{"formula": "ScTi3N5", "sg": "Cm", "xc": "DFT-r2SCAN", "density ρ [g cm⁻³]": 4.18, "decomposition energy (negative if stable) [meV per atom]": 79, "cohesive energy per atom [eV per atom]": 6.40}